{"compound": "As2 Cu5 O12", "space_group": "P-1", "method": "r²SCAN", "average electron effective mass [m_e]": 3.40}
{"compound": "HgAl4O7", "space_group": "C2/c", "method": "r²SCAN", "average electron effective mass [m_e]": 0.50}
{"compound": "Ba4N2ClF", "space_group": "R-3m", "method": "r²SCAN+rVV10", "average electron effective mass [m_e]": 0.60}
{"compound": "Co1 Cr2 Mn1 O6", "space_group": "R3", "method": "r²SCAN+U", "average electron effective mass [m_e]": 9.80}
{"compound": "Mg30 Ni1 O32 Zn1", "space_group": "P4/mmm", "method": "r²SCAN+U", "average electron effective mass [m_e]": 28.00}
{"compound": "As2 Cs2 Ga2 O1", "space_group": "C2/m", "method": "r²SCAN+rVV10", "average electron effective mass [m_e]": 0.31}
{"compound": "Ag2 Se3 Sn1", "space_group": "Fdd2", "method": "r²SCAN+rVV10", "average electron effective mass [m_e]": 0.15}
{"compound": "B10 Ca5 O30 Sn4 Ti1", "space_group": "P-1", "method": "r²SCAN", "average electron effective mass [m_e]": 20.00}
{"compound": "NaCaBr2Cl", "space_group": "Cmcm", "method": "r²SCAN+rVV10", "average electron effective mass [m_e]": 0.78}
{"compound": "Pb3Cd2O8", "space_group": "C2/m", "method": "r²SCAN", "average electron effective mass [m_e]": 0.20}
{"compound": "K1 S4 Sc1 Si1", "space_group": "P21", "method": "r²SCAN", "average electron effective mass [m_e]": 2.50}
{"compound": "Bi1 Li4 Ni1 O6", "space_group": "C2", "method": "r²SCAN+U", "average electron effective mass [m_e]": 4.40}